Formula	Space group	Case	Theory	Remark	Result
the gas-phase dissociative electron attachment e⁻ + MoCl2(NCMe)2 → MoCl(NCMe)2⁻ (rearranged) + Cl	-	NCMe: acetonitrile	r²SCAN-D4//ωB97X-D3(BJ)	not checked against measurements	thermodynamic threshold (T = 0 K) 2.05 eV
amorphous In-Ga-Zn-O (In:Ga:Zn = 10:1:1)	-	O atom (bonded to 4 In at 2.12 to 2.34 Å), sample 4, generated by quenching, no defect introduced	r²SCAN with semicore states	such values missed their lab check; a learned potential made the glass	¹⁷O QCC (C_Q) 2.39 MHz
TiB2 (titanium diboride)	P6/mmm	vacancy-mediated migration of nickel, at a Ti lattice site with a paired Ti vacancy, rich limits bounded by the pure elements or by spontaneously forming vacancies, no competing compounds included	PBEsol on r²SCAN geometries	the same calculation in r2SCAN missed its lab check; may not be converged with the cell's size; an upper bound; diffusion in real samples may be far faster	activation energy for diffusion including vacancy formation in the titanium-rich limit 10.42 eV; activation energy for diffusion including vacancy formation in the boron-rich limit 7.03 eV
reaction Ru(C6H6)(chd)* → Ru(cyclo[CH2CHCHCHCHCH])(C6H6)* + H* on Ru(10-15)	-	chd: 1,3-cyclohexadiene	optB88-vdW//rev-vdW-DF2	the same calculation in rev-vdW-DF2 missed its lab check; DFT didn't follow the whole path	forward activation barrier from the adsorbed reactant 0.45 eV; transition-state energy relative to the gas-phase reactant -3.34 eV
pristine W(110)	-	bis(ethylcyclopentadienyl)ruthenium adsorbed on a full inhibitor layer of aniline (bound by aniline → C6H6N* + ½ H2; 2.0 per nm²), 1.48 nm² of surface per supercell	r²SCAN+rVV10	-	shortest distance from the molecule's H to the surface's W 2.61 Å; Δz of the precursor's Ru from the undisturbed layer's top heavy atom, positive above it 2.9 Å; net Bader charge of the adsorbed molecule -0.06 e
pristine Mo(110)	-	reaction MoO2Cl2 → MoOCl2* + O* at a full inhibitor layer of butanal (bound by butanal → C4H7O* + ½ H2; 5.9 per nm²), 1.54 nm² of surface per supercell	optB88-vdW//r²SCAN+rVV10	not checked against measurements	ΔE_rxn (separated reactants → adsorbed products) -1.24 eV
gaseous MoCl(OH)	-	name: chloro(hydroxo)molybdenum	PBE0-D3(BJ)//ωB97X-D3(BJ)	not checked against measurements	ionisation energy (vertical) 8.31 eV; adiabatic ionization energy 7.89 eV; electron affinity at the fixed neutral geometry 0.77 eV; adiabatic electron affinity 1.48 eV; vertical electron detachment energy of the anion 2.01 eV
gas-phase reaction HfI4 + SiF(OSiH3)3 → HfFI3 + SiI(OSiH3)3	-	second reactant: a molecular model of a fluoride; surface modeled: silica	transition-state theory with Eckart tunneling on PBE0-D3(BJ)//ωB97X-D3(BJ)	not checked against measurements; another of the model's groups binds in the highest saddle, which may lie too low	log10 k at 100 °C (high-pressure limit, k in cm³ molecule⁻¹ s⁻¹) -24.4; log10 k at 200 °C (high-pressure limit, k in cm³ molecule⁻¹ s⁻¹) -22.7; log10 k at 300 °C (high-pressure limit, k in cm³ molecule⁻¹ s⁻¹) -21.6; log10 k at 400 °C (high-pressure limit, k in cm³ molecule⁻¹ s⁻¹) -20.8
Zn dissolved interstitially in a-SiCN:H with 39% H	-	q = +2, ensemble mean over amorphous models, lowest-energy site in each	r²SCAN	the glass is a bond-switching model	electrons lost by Zn according to Bader charge analysis 1.05 e; net spin moment 0 μB
amorphous In-Ga-Zn-O (In:Ga:Zn = 5:1:6)	-	O atom (bonded to 1 In, 1 Ga and 2 Zn at 1.92 to 2.15 Å), sample 2, generated by quenching, no defect introduced	LAK on r²SCAN geometries	such values missed their lab check; a learned potential made the glass	¹⁷O QCC (C_Q) -1.94 MHz
am-SiO2 with a surface concentration of 4.1 Si-CH3 moieties per nm²	-	C atom (in C5H8O2; bonded to O and 3 C; C-O 1.40 Å, C-C 1.50 to 1.52 Å) of reacted acetylacetone (enol) (turned into C6H11O2 (with CH3 from the slab, on Si)), adsorbed at an areal density of 0.69/nm²	PBEsol ΔSCF on r²SCAN+rVV10 geometries	not checked against measurements; one small patch, and a learned potential made the glass; other products may be lower	C 1s BE relative to C coordinated to O and 2 C in acetylacetone vapor (1.25, 1.43 and 1.50 Å from the adjacent heavy atoms) -1.73 eV
Cu_2/α-Al2O3(0001) (fluorinated surface, 15.3 bridging F nm⁻²)	-	unreacted adsorbed state	rev-vdW-DF2	the same calculation in r2SCAN+rVV10 missed its lab check	energy of the heaped or upright form less the flat-lying form -0.05 eV
H-passivated Si(100)-2×1 with each dimer atom bonded to one H	-	reaction BCl3 → BCl2* + Cl* (opening one of the surface's Si-Si bonds), 1.18 nm² of surface per supercell	r²SCAN+rVV10	this method missed its lab check on barriers	surface reaction barrier starting from the adsorbed state 1.90 eV; ΔE‡ relative to the separated reactants 1.64 eV
unsupported 5-cation-layer HfO2 (211) slab cleaved from the antipolar Pbca phase	-	indexing cell 10.0 Å × 5.2 Å × 5.0 Å, H2O uptake of 8 per 89 Å² per side	r²SCAN+rVV10	not checked against measurements	mean d(M–O_3c) at the surface 2.12 Å; average q_Bader of surface O bound to 3 cations -1.32 e; mean d(M–O_4c) at the surface 2.15 Å; average q_Bader of surface O bound to 4 cations -1.33 e; average bond length d_avg between surface OH and its 1 coordinating cation 2.14 Å; average Bader charge per surface OH with 1 cation neighbor -0.69 e
the gas-phase dissociative electron attachment e⁻ + AlH3(NHMe2) → AlH2(NHMe2) + H⁻	-	-	ωB97M-V//ωB97X-D3(BJ)	not checked against measurements	thermodynamic threshold (T = 0 K) 3.09 eV
aluminum substituting for indium together with added hydrogen near the amorphous Al2O3/amorphous In3GaZn2O8 interface	-	in the amorphous Al2O3, 0.1 Å away from interface 1	r²SCAN	one site in one model; shallow levels aren't counted; includes a wider rearrangement of the stack	thermodynamically stable charge state for all Fermi levels in the gap of amorphous In3GaZn2O8 1 e